Q: What does DFT-r2SCAN give for the 14 O atoms (those within 4 Å of the defect) at an O vacancy holding one H (charge +1; as H on metal; the missing O was bonded to 1 Ga and 2 Zn; nearest metals Ga at 1.7 Å, Zn at 1.9 Å, Zn at 3.3 Å, Zn at 3.3 Å and Ga at 3.3 Å) in a-GaZnO (Ga:Zn = 1:2) (remark: not checked against measurements; a learned potential made the glass; without the cell's charged background, about 0.2 eV higher per unit of positive charge)?
A: The average initial-state O 1s core-level binding energy shift relative to the same atoms in the defect-free structure is 0.05 eV.